Computed values

## InNbC2 in P63mc
HSE06@PBE results
computed smallest direct gap: 1.745 eV

## HAlO2 in Pnnm
PBEsol+D3(BJ) results
computed smallest direct gap: 6.165 eV

## 4H-SiC, at 3 GPa
r²SCAN results
computed smallest direct gap: 3.819 eV
experimental value: SiC (3C, F-43m) at ambient pressure: smallest direct gap = 6.0 eV (298 K)

## monoclinic In$_2$GaAlSe$_6$ in Cm
HSE06@PBE results
computed smallest direct gap: 1.967 eV